First-principles data

Task: estimate the HISS+SOC result for K2NaInI4 (P2/m) (+1.5% uniaxial strain along [010], other dimensions held).
Answer: calculated band gap 3.57 eV

Task: estimate the r2SCAN result for Li₂RbH₃ (Immm).
Answer: reciprocal of the direction-averaged inverse hole effective mass 0.515 m_e

Q: What does rev-vdW-DF2 give for Cu3Au-type SnPt₃ (+2% biaxial strain parallel to (001))?
A: The density of electronic states g(E) within roughly 0.2 eV on either side of the Fermi level is 0.301 states/eV per atom, the Fermi velocity averaged over the Fermi surface is 3.198 10⁵ m/s, the strain energy Es is 8.344 meV atom⁻¹ and the mean in-plane stress (negative in compression) is 3.826 GPa.

Q: What does PBEsol give for HfRhNiCu (Pmmm)?
A: The ΔHf is -0.55 eV/atom.

Task: estimate the HSE06+BSE result for tetragonal strontium carbide (+1.2% biaxial strain parallel to (110)).
Answer: binding energy of the first direct exciton 0.753 eV and n(589 nm) with excitonic effects 1.990

Q: What does rSCAN give for Al₄NPSb₂ (Pm)?
A: The density of electronic states g(E) within roughly 0.2 eV on either side of the Fermi level is 0.103 states/eV per atom.

Task: estimate the PET-MAD-S 1.6 (machine-learned potential) result for Pd₃MoTi₄ (P4/mmm).
Answer: ΔHf -0.47 eV/atom

Task: estimate the BEEF-vdW result for WP2 (C2/m).
Answer: density of electronic states g(E) within roughly 0.2 eV on either side of the Fermi level 0.306 states/eV per atom

Task: estimate the r2SCAN result for Li2RaGeSe4 (I-42m) (+1.6% biaxial strain in the (001) plane, other dimensions held).
Answer: strain energy Es 3.675 meV atom⁻¹ and mean in-plane stress (negative in compression) 1.305 GPa

Task: estimate the HSE06 result for In₂ScN₃ (Imm2).
Answer: calculated lowest direct band-gap energy E_dir 2.143 eV

Task: estimate the SOGGA11 result for SnNiLa₂ (R3m) (remark: doubtful: the cell isn't fully relaxed).
Answer: ΔHf -0.55 eV/atom

Q: What does r2SCAN give for Mn₃CoMgO₈ (P6₃mc) (remark: not the ground state)?
A: The ΔHf is -2.07 eV/atom.

Q: What does SevenNet-l3i5 (machine-learned potential) give for YPdAl2 (Cmcm) (remark: without LO-TO splitting)?
A: The highest Γ-point phonon frequency is 312 cm⁻¹.

Q: What does LDA give for Cu₂PS₄ (I4̄2m) (+2.4% biaxial strain parallel to (001))?
A: The density of electronic states g(E) within roughly 0.2 eV on either side of the Fermi level is 0.840 states/eV per atom.

Q: What does LC-ωPBE give for BaSr2CdTe4 (Cmmm)?
A: The calculated band gap is 6.24 eV.

Q: What does HSE06 give for MoTaSe₂Te₂ (P3m1) (+1.6% biaxial (0001) strain at constant perpendicular cell length)?
A: The density of electronic states g(E) within roughly 0.2 eV on either side of the Fermi level is 0.385 states/eV per atom.

Task: estimate the r2SCAN+SOC result for Sn₂Pt₅ (P4/mmm).
Answer: calculated band gap 0.00 eV

Q: What does HSE06 give for CsTiO6Cl (P312) (+2.4% biaxial strain in the (0001) plane)?
A: The calculated band gap is 2.63 eV.

Q: What does PBEsol+DMFT give for Al₂TiMo (P4/mmm)?
A: The calculated band gap is 0.00 eV.

Q: What does r2SCAN give for CsAcSSe (R3m)?
A: The low-frequency dielectric constant is 10.9.

Q: What does rVV10 give for Al₄TeSe₂S (Pm)?
A: The K0 is 29 GPa.

Q: What does DD-RSH-CAM give for LiMgBN2 (I-4m2)?
A: The calculated lowest direct band-gap energy E_dir is 6.202 eV.

Q: What does HSE06 give for HfPtZn2 (F-43m)?
A: The softest optical mode frequency at q = 0 (negative if unstable) is 106.2 cm⁻¹.

Q: What does PBEsol give for CuRh2 (I4/mmm)?
A: The V/N is 12.9 Å³ per atom.